According to harmonic transition-state theory on r2SCAN+rVV10//rev-vdW-DF2, *SiH2Cl2 → *SiH2Cl + *Cl over Ru(0001) (remark: the same calculation in rev-vdW-DF2 missed its lab check on barriers; it probably has a faster way to split; no saddle was found on the path; a reactant or product has no intact minimum) has a log10 kb (s⁻¹ per site, unit coverages) at 300 °C of -16.9.